DFT results

DFT-r2SCAN gives an O atom (bonded to 1 In and 2 Ga; 2.91 Å from the defect) at interstitial H (charge -1; as a hydroxyl; nearest metals In at 2.5 Å, Ga at 2.6 Å, Ga at 2.6 Å, In at 3.0 Å and Ga at 3.2 Å) in amorphous oxide of In and Ga in the atomic ratio 1:5 (remark: not checked against measurements; a learned potential made the glass; metals trap two of the electrons, and in HSE06 such forms are almost never as stable as charge +1; without the cell's charged background, about 0.2 eV higher per unit of positive charge; with the core hole its sign may differ) an initial-state O 1s binding-energy shift (relative to its element's mean in the defect-free film) of 0.64 eV and an initial-state O 1s binding-energy shift (relative to the same atom without the defect) of -0.18 eV.
DFT-r2SCAN predicts that an O atom (bonded to 2 Ga and 1 Zn; 2.49 Å from the defect) at interstitial H (charge -1; as a hydroxyl; nearest metals Ga at 2.4 Å, Zn at 2.6 Å, Zn at 2.7 Å, Zn at 3.1 Å and Ga at 3.2 Å) in amorphous oxide of Ga and Zn in the atomic ratio 2:1 (remark: not checked against measurements; a learned potential made the glass; metals trap two of the electrons; without the cell's charged background, about 0.2 eV higher per unit of positive charge; with the core hole its sign may differ) has an initial-state O 1s binding-energy shift (relative to its element's mean in the defect-free film) of -0.04 eV and an initial-state O 1s binding-energy shift (relative to the same atom without the defect) of -0.09 eV.
DFT-r2SCAN predicts that an O atom (bonded to 4 In; 2.30 Å from the defect) at an O vacancy (charge +2; the missing O was bonded to 3 In; nearest metals In at 2.3 Å, In at 2.5 Å, In at 3.0 Å, In at 3.6 Å and In at 3.7 Å) in amorphous oxide of In and Zn in the atomic ratio 5:1 (remark: not checked against measurements; a learned potential made the glass; includes a lasting rearrangement of the glass; without the cell's charged background, about 0.2 eV higher per unit of positive charge; with the core hole its sign may differ) has an initial-state O 1s binding-energy shift (relative to its element's mean in the defect-free film) of 0.31 eV and an initial-state O 1s binding-energy shift (relative to the same atom without the defect) of -0.17 eV.
DFT-r2SCAN predicts that an O atom (bonded to 2 In and 2 Zn; 3.47 Å from the defect) at interstitial H (charge -1; as a hydroxyl; nearest metals In at 2.2 Å, In at 2.5 Å, Zn at 2.5 Å, In at 2.9 Å and Zn at 3.2 Å) in amorphous oxide of In and Zn in the atomic ratio 2:1 (remark: not checked against measurements; a learned potential made the glass; it may ionize in a larger cell; metals trap two of the electrons, and in HSE06 such forms are almost never as stable as charge +1; without the cell's charged background, about 0.2 eV higher per unit of positive charge; with the core hole its sign may differ) has an initial-state O 1s binding-energy shift (relative to its element's mean in the defect-free film) of -0.18 eV and an initial-state O 1s binding-energy shift (relative to the same atom without the defect) of -0.05 eV.